## interstitial H near the interface of amorphous HfO2 on amorphous In2O3, 0.9 Å into the amorphous HfO2 from interface 2, bonded to 1 O at charge +1, bonded to 2 In at charge -1
DFT-HSE06 results
remark: one site in one model; shallow levels aren't counted
stable defect charge from VBM to CBM of amorphous In2O3: 1 e